Calculated properties

Pb4O2SBr2 [C2/m], sheet, 1 layer by vdW-DF-cx => hole eff. mass (directional harmonic avg.) 0.584 m₀
ordered Hg0.5Zn0.5S [No. 26] by r²SCAN => hole eff. mass (directional harmonic avg.) 0.308 m₀